Compound & System & Method & Remark & Result \\
\hline
Y_W–H_ad defect pair in a free-standing trigonal-prismatic (2H) WS2 monolayer & - & r2SCAN+rVV10+SOC & the same atoms are lower as another defect; such values missed their lab check & (0/+) defect level above the top of the valence band -0.22 eV; (0/+) defect level below the bottom of the conduction band 1.93 eV; position of the +1/0 defect transition level relative to E_vac -5.94 eV; (-/0) defect level above the top of the valence band 0.66 eV; (-/0) defect level below the bottom of the conduction band 1.06 eV; position of the 0/-1 defect transition level relative to E_vac -5.07 eV \\
rhombohedral perovskite LaAlO3 & Bi on Al's site, in its lowest form at each charge & HSE06 & not checked against measurements & (0/2+) defect level above the top of the valence band 2.98 eV \\